Calculated properties

Au₂Ca₂Ga₂MgZn₃ (C2); WC (remark: doubtful: it includes the strain energy of another functional's geometry); energy of formation: -0.46 eV/atom
MoW2O8 (Amm2); r2SCAN+rVV10 (remark: doubtful: it includes the strain energy of another functional's geometry); energy of formation: -2.22 eV/atom
Ga₃GeIrScSnY₂ (Pm); r²SCAN; energy of formation: -0.82 eV/atom
Ag₆As₅Ba₂ (I4/mmm); BEEF-vdW (remark: doubtful: it includes the strain energy of another functional's geometry); energy of formation: -0.32 eV/atom